Simulation summary

Formula & Space group & Case & Functional & Cell volume per atom [Å^3/atom] \\
\hline
Tl2SiSe3 & P-1, No. 2 & -1.6% biaxial strain in the (001) plane & HSE06 hybrid DFT & 30.7 \\